{"compound": "ClO2", "space_group": "Pbca", "method": "r2SCAN+rVV10", "nearest neighbours (Cl–O) [Å]": 1.47}
{"compound": "SnPd2BaSb", "space_group": "P4/nmm", "method": "r²SCAN", "states at the Fermi level [per eV per atom]": 0.51}
{"compound": "Cs3Fe2Br8", "space_group": "C2/m", "method": "r2SCAN+U+rVV10", "volume [Å³ per atom]": 37.1}
{"compound": "NiRuIn2", "space_group": "P4/mmm", "system": "99Ru Mössbauer spectrum", "method": "r²SCAN", "isomer shift against Ru metal (Ru) [mm/s]": -0.78, "quadrupole coupling (Ru) [mm/s]": 0.02, "field gradient Vzz (Ru) [×10²¹ V/m²]": 0.23, "field gradient's asymmetry (Ru)": 0.00}